DFT results

- cubic aluminum nitride in F-43m, No. 216: QSGW theoretical bandgap energy 5.8 eV; vs experiment: band gap = 5.4 eV (zincblende, indirect)
- Ta2WZrC4 (tantalum tungsten zirconium carbide) in Cmmm, No. 65, at the lattice parameters of Ta2WTiC4: HSE06 theoretical bandgap energy 0.0 eV
- ScAlCO in P6_3mc, No. 186, uniaxially strained by +0.8% along [1-100]: DD-RSH-CAM theoretical bandgap energy 2.4 eV
- BeZn2SeTe2 in P3m1: HSE06 theoretical bandgap energy 1.9 eV
- K2Lu4TaNbO12 in Cm: HSE06 theoretical bandgap energy 5.3 eV
- lanthanum oxide (La2O3) in R-3, No. 148: r²SCAN+rVV10 theoretical bandgap energy 3.9 eV; vs experiment: La2O3 (P-3m1): band gap = 5.4 eV
- In2Ga5P4As3 in Cm, No. 8: HSEsol theoretical bandgap energy 1.6 eV
- NiMoO3 in R-3: HSE06 (remark: doubtful: the run may have ended in a false, metastable or unconverged electronic or spin state) theoretical bandgap energy 0.0 eV
- Mg4ZnS2Se3 in Imm2, No. 44: HSE06 theoretical bandgap energy 3.6 eV
- Tl2TeSeO6F2 in Pm, No. 6: LDA theoretical bandgap energy 1.3 eV
- AgBS2 in Cc, No. 9, at 4 GPa: HSE06 theoretical bandgap energy 1.8 eV
- ZrSn intermetallic in P4/mmm, No. 123: HSE06 theoretical bandgap energy 0.0 eV
- SrGa2S2Se2 in Cccm: HSE06 theoretical bandgap energy 3.2 eV
- NbCu intermetallic in P4/mmm, No. 123: HSE12 theoretical bandgap energy 0.0 eV
- DyRuSi3 (dysprosium ruthenium silicide) in I4mm, No. 107: HSE06 theoretical bandgap energy 0.0 eV
- LaFe2C2 (lanthanum iron carbide) in I4/mmm, No. 139: HSE06 theoretical bandgap energy 0.0 eV